Computed values

Formula & Symmetry & Theory & Result \\
\hline
perovskite ErLaO3 & - & a photovoltaic cell's simulation (drift-diffusion, with HSE06's gap and AMSET on r2SCAN's bands) & η_PV (450 nm laser illumination) 0.00 % \\
Cd5S4Se & R3m, #160 & a photovoltaic cell's simulation (drift-diffusion, with HSE06's gap and AMSET on r2SCAN's bands) & η_PV (450 nm laser illumination) 38.1 %; PV cell fill factor under monochromatic laser light at 450 nm 85 %; short-circuit current density J_sc normalized to laser irradiance at 450 nm 361 mA/W; open-circuit photovoltage under laser excitation at 450 nm 1.25 V \\